Computed values

Q: What does optB86b-vdW on r2SCAN geometries give for Mg at an interstitial site (Mg<sub>i</sub>) in hexagonal AlTa<sub>2</sub>C (P6<sub>3</sub>/mmc) (remark: not checked against measurements; it pushes an atom of Al off its site)?
A: The solution energy (against bulk Mg) is 2.89 eV.

Task: estimate the RPBE result for S at an interstitial site (S<sub>i</sub>) in cubic Co (Fm-3m) (FM state, most stable position, S 6-fold coordinated to Co, S chemical potential from S<sub>2</sub>(g)) (remark: not checked against measurements).
Answer: solution energy (without zero-point energy) 1.39 eV and solution energy (with zero-point energy) 1.45 eV